Q: What does PBEsol give for perovskite BaTiO3 with 4 Zr for Ti in 8 formula units (one quasi-random cell, stress-free, space group Cc, pseudocubic axes a ≤ b ≤ c) (remark: not checked against measurements; the cell is polar, so this may be a frozen ferroelectric's response; includes local shifts around the defects)?
A: The ionic polarization P_ion (nominal charges) is 13.1 μC cm⁻².